Simulation summary

## Mo(110), with half a layer of O in threefold hollows (2×1), surface Mo atom (bonded to H, O and 10 Mo; 1.1 Å below the adsorbate-free surface's top heavy atom) beside reacted HCl (split into Cl (on Mo) and H (on Mo)), coverage 0.89 per nm²
r2SCAN on r2SCAN+rVV10 geometries results
remark: other products may be lower
ground-state Bader charge of Mo: 0.53 e
Bader atomic charge q(Mo) in the core-hole final state, hole charge counted: 0.08 e